DFT results

| Crystal | Space group | Theory | Root-mean-square displacement of selenium along the c axis at 298 K [Å] | √⟨u_⊥c²⟩ of Se at 298 K [Å] | Root-mean-square displacement of oxygen along the c axis at 298 K [Å] | √⟨u_⊥c²⟩ of O at 298 K [Å] |
|---|---|---|---|---|---|---|
| rhombohedral LiMn3(HSeO3)6(SeO3)2 | R-3, #148 | r2SCAN+U | 0.109 | 0.102 | 0.136 | 0.125 |